Computed values

At the r2SCAN level, Ni_Al in rhombohedral lanthanum aluminium oxide (charge +1, atom: O with 1 Ni at 1.88 Å, 1 Al at 1.98 Å and 4 La at 2.50 to 2.90 Å, 1.9 Å from the defect) shows a Bader charge of O (ground state) of -1.29 e and a change in the Bader charge of O (from the perfect crystal) of 0.27 e.
According to r2SCAN, In on Ru's site in amorphous Ru72B28 (mean over sites) (remark: not checked against measurements; a learned potential made the glass; some hops differ from the host atom's; sites were chosen for an easy hop of the host's atom) has a binding energy to a neighbouring Ru vacancy (positive if they attract) of 0.56 eV.
At the r2SCAN level, Se_N at an interfacial N dangling bond with Al2Ga back-bonds in Si3N4 on the polar faces of Al0.25Ga0.75N (1.0 Å into the Al0.25Ga0.75N from interface 2, the N face, (000-1), of Al0.25Ga0.75N against Si3N4) (remark: one site in one model; a metastable level in HSE06; the carrier is trapped on other atoms nearby; its depth differs with its charge; the same calculation in HSE06 missed its lab check) shows a transition level above valence band of Al0.25Ga0.75N (+1/0) of 0.66 eV.
At the RPBE level, P diffusion along the Rh(111)/O-terminated α-quartz SiO2(0001) coincidence interface (matched at 13:4 surface cells, rotated by 13.9°, SiO2 strained by -1.5% and -1.5%) (remark: the same calculation in r2SCAN missed its lab check; an idealized interface) shows a migration barrier of the pair of substitutional P and a vacancy on Rh sites (along [-101]) of 1.58 eV and a migration barrier of the pair of substitutional P and a vacancy on Rh sites (along [1-21]) of 1.58 eV.